* Ta4IrCo in No. 124, (101) surface plane, film 9.8 angstroms in thickness: LDA average DOS within approximately ±0.2 eV of the Fermi level 1.022 states/eV per atom
* InGaZnO4 (IGZO) in No. 8: SevenNet-l3i5 (machine-learned potential) V/N 12.2 Å³/atom